Simulation summary

Fe3CoPt3Ni5 in Pmm2, no. 25, under biaxial strain of -0.75% in the (001) plane; EAM (force field); E_strain: 0.553 meV/atom; average in-plane normal stress (+ tensile, − compressive): -1.020 GPa
ZrTiCr2Fe2 in Amm2, -3% biaxial strain in the (010) plane; PET-OMat-S (machine-learned potential); E_strain: 19.39 meV/atom; average in-plane normal stress (+ tensile, − compressive): -8.168 GPa